1. Ni2B (dinickel boride) [I4/mcm, #140], temperature: 300 K: r2SCAN (remark: metallic, and in good metals electrons carry most of the heat; the lattice part leaves out scattering by electrons, so may be too high) electronic contribution to the thermal conductivity at 300 K (Wiedemann–Franz law) 90 W m-1 K-1, lattice contribution to the thermal conductivity 15 W m-1 K-1, isotopically pure lattice thermal conductivity 16 W m-1 K-1, κ_L at 100 nm grain size 10 W m-1 K-1, thermal diffusivity due to phonons 3.6 mm²/s, C_V per unit volume 4.00 MJ/(m³ K), anharmonic phonon linewidth as a percentage of phonon frequency (weighted by heat capacity) 1.5; vs expt.: thermal conductivity 54.8 W/(m K)